compound	space group	system	theory	remark	E_surf [J m-2]
Cu16Hg7RhSi8Te24S8	Cm	(11-1) facet	r2SCAN+rVV10	-	0.50
cubic BaPtAs	-	(201) facet	r2SCAN	-	0.63
PbSn3	P-4m2	(210) surface	r2SCAN	-	0.57
C2HN7O6	P21/c	(011) surface	r2SCAN+rVV10	-	0.21
Tl6Te3S	C2/m	(100) surface	r2SCAN	-	0.15
thallium gallium aluminum nitride TlGa7Al24N32	Cm	(010) facet	r2SCAN	-	2.34
Tb-Ti-Al compound Tb2TiAl9	P4/mmm	(113) facet	r2SCAN	-	1.26
Nb5Sn	Cmmm	(010) surface	r2SCAN	-	1.79
La11Y12SbO24(O2)12	Cm	(001) facet	r2SCAN	-	0.85
Fe8Ga	I4/mmm	(210) surface	r2SCAN	-	2.31
Ca12Be17O29	F-43m	(311) surface	r2SCAN	may be polar	1.58
Ta-Mo compound Ta3Mo2	R-3m	(0001) facet	r2SCAN	-	2.94
Ir8SbAs23	Pm	(010) surface	r2SCAN	-	1.20
Ba3SrSb2O9	P-1	(1-10) surface	r2SCAN	-	0.99
orthorhombic Cr2B	-	(011) facet	r2SCAN	-	3.09
yttrium nickel carbide YNiC2	Amm2	(100) facet, treated as non-magnetic	r2SCAN	-	1.89
Tl3BO3	P63/m	(0001) facet	r2SCAN	-	0.20
tantalum sulfide Ta3S4	P63/m	(10-10) facet	r2SCAN	-	0.80
Na4HgO3	C2/c	(010) surface	r2SCAN	-	0.37
LiCu2	Fd-3m	(331) surface	r2SCAN	-	1.27
Ba2MgC6O6N6	R-3	(01-15) facet	r2SCAN	-	0.45
Gd-Hg compound GdHg5	P-62m	(11-20) facet	r2SCAN	-	0.52
padmaite (BiPdSe)	-	(211) facet	RPBE	-	0.40
Pb15Tm8MgSb8O48	P1	(011) facet	r2SCAN	-	0.85